H/Ge(001)-(2×1), H-covered everywhere but the reaction site, reaction SiCl3* + H* → SiCl2* + HCl(g) (elimination from an adsorbed fragment; the group's Cl leaves with the other site's H, and its Si atom bonds to that site) at neighbouring atoms of two dimers in one row (Ge-SiCl3 and Ge-H), 2.56 nm² surface cell
functional: r2SCAN+rVV10
d(Cl–H) at the TS (bond formed): 1.41 angstrom
d(Si–Ge) at the TS (bond formed): 3.18 angstrom
d(Si–Cl) at the TS (bond cleaved): 2.71 angstrom
d(Ge–H) at the TS (bond cleaved): 2.05 angstrom
lower bound on ν‡ (imaginary mode, absolute value): 305 cm^-1